Calculated properties

r2SCAN run on CuCd2ZnS4 [I-42m], neutral Cu vacancy finished: net magnetic moment of the vacancy supercell relative to the pristine supercell = 0.69 μ_B
r2SCAN run on LiHfCu4 intermetallic [F-43m, cubic], (110) facet finished: surface energy per unit area = 1.77 J m⁻²